Computed values

Formula	Symmetry	System	Method	Remark	Arrhenius activation energy at 300 °C of the net-transport (not tracer) diffusivity of whole formula units (along b) [eV]	Log10 of the net-transport (not tracer) diffusivity of whole formula units in cm²/s at 100 °C (along b)	Log10 of the net-transport (not tracer) diffusivity of whole formula units in cm²/s at 300 °C (along b)	Log10 of the net-transport (not tracer) diffusivity of whole formula units in cm²/s at 400 °C (along b)	Prefactor of the net-transport (not tracer) diffusivity of whole formula units (along b) [cm²/s]	Activation volume of the net-transport (not tracer) diffusivity of whole formula units (along b) [atomic volumes]
ReAl6	#63	stoichiometric composition	r2SCAN + transition-state theory with r2SCAN vibrations	this method missed its lab check on diffusion in compounds; a lower path may exist	4.13	-53.1	-33.7	-28.3	400	-0.95